Calculated properties

crystal  system  method  remark  result
a-SiO2 surface with OH coverage of 4.1 nm⁻²  etch step (*O)2SiCl2 + HCl(g) + H2O(g) → (*O)SiCl3 + *OH + H2O(g) (HCl breaking the Si-O back bond, with H2O as the proton's relay; once the site has reacted with 1 HCl), fourfold-coordinated Si, initially 1.60/1.61 Å from its O neighbors and 2.02/2.04 Å from its Cl neighbors, 1.61 Å bond dissociates, 1.45 nm² simulation cell  transition-state theory on HSE06-D3(BJ)//r2SCAN+rVV10  r2SCAN+rVV10 missed its lab check on barriers; one patch of a glass that a learned potential made; one site of one small amorphous model; the products lie above the transition state; the surface is metastable, as it has a lower form  log10 of the rate constant in s⁻¹ for reaction from the adsorbed state at 25 °C -6.6; log10 of the rate constant in s⁻¹ for reaction from the adsorbed state at 250 °C 1.3; log10 of the rate constant in s⁻¹ for reaction from the adsorbed state at 600 °C 5.4
Si(100)-2×1 surface with one NH2 and one H per dimer and all NH2 groups aligned on one side of the row  reaction N-H* + Zr(NMe2)4 → N-Zr(NMe2)3* + HNMe2 (first ligand exchange), A_cell = 1.18 nm²  transition-state theory on rev-vdW-DF2//r2SCAN+rVV10  r2SCAN+rVV10 missed its lab check on barriers  log10 of the rate constant (s⁻¹) for reaction from the adsorbed state at 100 °C 7.1; log10 of the rate constant (s⁻¹) for reaction from the adsorbed state at 200 °C 8.1; log10 of the rate constant (s⁻¹) for reaction from the adsorbed state at 300 °C 8.7; log10 of the rate constant (s⁻¹) for reaction from the adsorbed state at 400 °C 9.1